According to r²SCAN, La2OS2 (P21/c) has a K/μ of 2.24, a speed of longitudinal sound waves of 4.97 km/s, a shear sound velocity of 2.63 km/s, an average speed of sound of 2.94 km/s, a Debye temperature of 308 K and a minimum lattice thermal conductivity of 0.71 W m-1 K-1.
According to r2SCAN+rVV10, C11H13ON4Cl (P1, no. 1) has a n(C 2p) per atom summed over filled states of 2.8, an occupied C 2p band center relative to the valence band maximum of -5.01 eV, a n(H 1s) per atom summed over filled states of 0.7, an occupied H 1s band center relative to the valence band maximum of -5.62 eV, a n(O 2p) per atom summed over filled states of 4.8 and an occupied O 2p band center relative to the valence band maximum of -3.23 eV.
At the r2SCAN + spin-orbit coupling level, K2MgP2S6 (P21/c) shows a valence-band spin splitting Δ_v of 0.00 meV, a linear-in-k valence-band spin-splitting parameter of 0.00 eV Å, a conduction-band spin splitting Δ_c of 0.00 meV and a linear spin-splitting coefficient of the conduction band of 0.00 eV Å.
At the r²SCAN level, YRhAl11 (C2/m) (remark: metallic, and in good metals electrons carry most of the heat) shows a K/μ of 2.32, a speed of longitudinal sound waves of 6.47 km/s, a shear sound velocity of 3.38 km/s, an average speed of sound of 3.79 km/s, a Debye temperature of 441 K and a minimum lattice thermal conductivity of 1.1 W m-1 K-1.
At the r2SCAN+U level, the manganese vanadium fluoride MnVF4 (Cmmm, no. 65) shows a magnetic moment on the manganese atom of 4.27 μ_B and a magnetic moment on the vanadium atom of -2.28 μ_B.
At the r2SCAN+U level, the cobalt manganese gallium oxide CoMnGaO4 (P4122, no. 91) shows a minimum cobalt–oxygen bond distance d_min of 1.93 angstrom, a minimum gallium–oxygen bond distance d_min of 1.98 angstrom and a minimum manganese–oxygen bond distance d_min of 2.01 angstrom.
According to r²SCAN, C14 Laves phase GdOs2 has a magnetic moment on the gadolinium atom of 7.10 μ_B.
At the r²SCAN level, ZrZnAl2 intermetallic (P4/mmm, no. 123) shows a Zr-site V_zz of 0.89 ×10²¹ V/m², a Zr quadrupolar asymmetry parameter η_Q of 0.00, a size of the Zr NMR quadrupolar coupling C_Q of 3.78 MHz, a highest-frequency Zr NQR line of 1.13 MHz, a Zn-site V_zz of 4.72 ×10²¹ V/m² and a Zn quadrupolar asymmetry parameter η_Q of 0.00.
At the r²SCAN level, RbEuMo2O8 (P4/nnc) shows an electron band mass of 5.20 m0.
At the r²SCAN level, RbLa(NH2)4 (C2/c, no. 15) shows a Rb-site V_zz of 3.90 ×10²¹ V/m², a Rb quadrupolar asymmetry parameter η_Q of 0.10, a size of the Rb NMR quadrupolar coupling C_Q of 12.6 MHz, a highest-frequency Rb NQR line of 6.30 MHz, a La-site V_zz of -4.10 ×10²¹ V/m² and a La quadrupolar asymmetry parameter η_Q of 0.99.
At the r²SCAN level, SrBi2ZrO6 (R3) shows an E_form of -2.35 eV atom⁻¹.
According to r²SCAN, the yttrium rhodium boride YRhB4 (I4/mmm, no. 139) has a Drude plasma energy ħΩ_p of 2.66 eV, a r.m.s. Fermi speed of 4.15 ×10⁵ m/s, an electrical resistivity times electron MFP of 31.4 ×10⁻¹⁶ Ω m², a lowest free-carrier plasma energy of 1.91 eV, a maximum Drude plasma frequency of 2.97 eV and a ρλ product along the best axis of 25.9 ×10⁻¹⁶ Ω m².
According to r²SCAN, the cobalt iron sulfide CoFeS3 (Cmc21, no. 36) has a relative change in magnetic moment per unit volumetric strain, (dM/M)/(dV/V) of 5.48 and a bulk modulus of elasticity of 127 GPa.
At the r2SCAN+rVV10 shifted to the HSE06 gap level, NaAc5S8 (I-4) shows an ordinary-ray index of refraction at a wavelength of 589 nm of 2.56 and a refractive index along the c axis at 589 nm of 2.57.
At the r²SCAN level, the strontium platinum silicide SrPt5Si2 (Immm, no. 71) shows a n(Pt 5d) per atom summed over filled states of 9.1, an E_F-referenced center of mass of the occupied Pt 5d partial DOS of -3.89 eV, a n(Si 3p) per atom summed over filled states of 2.9 and an E_F-referenced center of mass of the occupied Si 3p partial DOS of -5.03 eV.
According to r²SCAN, Ba6RhPdAu2 intermetallic (R3, no. 146) has an E_form of -0.48 eV atom⁻¹.